DFT results

* rhombohedral BaTiO<sub>3</sub>, point defect Pd<sub>Ba</sub>: DD-RSH-CAM distance from the Pd atom to its nearest neighbour, O (charge -1) 2.21 Å, displacement of the Pd atom from the lattice site (charge -1) 0.53 Å, distance from the Pd atom to its nearest neighbour, O (charge -2) 2.67 Å, displacement of the Pd atom from the lattice site (charge -2) 0.38 Å
* cubic La<sub>2</sub>O<sub>3</sub>, point defect Pd<sub>La</sub>, lattice site of multiplicity 8 and Wyckoff letter a, bonded to 6 O, bond lengths averaging 2.45 Å: DD-RSH-CAM (remark: this charge state isn't settled) distance from the Pd atom to its nearest neighbour, O (charge +4) 1.95 Å, displacement of the Pd atom from the lattice site (charge +4) 0.40 Å